| Crystal | System | Method | Remark | Result |
|---|---|---|---|---|
| a-ZrO2 | lutetium atom occupying a zirconium site (Lu_Zr), site average, Fermi energy at the valence band edge, μ_Lu from hcp Lu, μ_Zr from ω-Zr | DFT-r2SCAN | the same calculation in HSE06 failed its lab check; a learned potential made the glass | formation energy E^f[X^q] at q = 0 2.23 eV; formation energy E^f[X^q] at q = -1 2.64 eV |
| amorphous ZnSnO3 | interstitial B, mean over sites, Fermi level at the valence band's top, against α-rhombohedral B | DFT-r2SCAN | the same calculation in HSE06 failed its lab check; a learned potential made the glass; only 3 of 6 sites gave a value | formation energy E^f[X^q] at q = +1 -4.16 eV |